Nb3MoS6 (P6_322, #182)
functional: DFT (r2SCAN)
mean Bader atomic volume of niobium: 13.2 Å^3
mean Bader atomic volume of molybdenum: 13.9 Å^3
mean Bader atomic volume of sulfur: 20.9 Å^3

Sc4Rh5Cu (P4/mmm, #123)
functional: DFT (r2SCAN)
mean Bader atomic volume of scandium: 9.9 Å^3
mean Bader atomic volume of rhodium: 21.1 Å^3
mean Bader atomic volume of copper: 11.8 Å^3